Crystal	Symmetry	System	Functional	Result
Pb3LaMo4O15N	#1	H_i	the study of a defect in HSE06 (with r²SCAN+rVV10's lattice and size correction)	interstitial H donor level below the CBM (HSE06) 0.71 eV; HSE06 defect acceptor level above the VBM 3.37 eV; HSE06 trap depth of the deepest defect level, relative to the nearest band edge 0.71 eV; HSE06 formation energy of H_i⁺ at the VBM (H2 gas reference) -1.50 eV
K8Tl3MgTaO3F12	I4mm	interstitial H	the study of a defect in HSE06 (on r²SCAN's structures)	interstitial H donor level below the CBM (HSE06) 0.57 eV; HSE06 defect acceptor level above the VBM 3.26 eV; HSE06 trap depth of the deepest defect level, relative to the nearest band edge 0.57 eV
Mg3Ti2O7	#2	H_i	the study of a defect in HSE06 (with r²SCAN's lattice and size correction)	interstitial H donor level below the CBM (HSE06) 0.85 eV; HSE06 defect acceptor level above the VBM 4.79 eV; HSE06 trap depth of the deepest defect level, relative to the nearest band edge 0.85 eV; HSE06 formation energy of H_i⁺ at the VBM (H2 gas reference) -2.44 eV
NaAlO2	#62	H_i	the study of a defect in HSE06 (on r²SCAN+rVV10's structures)	interstitial H donor level below the CBM (HSE06) 1.15 eV; HSE06 defect acceptor level above the VBM 4.25 eV; HSE06 trap depth of the deepest defect level, relative to the nearest band edge 1.15 eV